First-principles data

hexagonal CN (space group P-6m2, no. 187) | LDA (remark: doubtful: it includes the strain energy of another functional's geometry) | energy relative to the Pnnm structure 2797 meV/atom
1T-palladium diselenide, octahedral 1T input geometry | r2SCAN (remark: doubtful: it includes the strain energy of another functional's geometry) | energy relative to the Pnnm structure -31.83 meV/atom
trigonal indium(I) selenide (In2Se) (space group P-3m1, no. 164) | r2SCAN (remark: doubtful: it includes the strain energy of another functional's geometry) | energy relative to the Pnnm structure -65.53 meV/atom
GaS (space group Pnnm), started as P21/c | LDA (remark: doubtful: it includes the strain energy of another functional's geometry) | energy relative to the Pnnm structure 0.050 meV/atom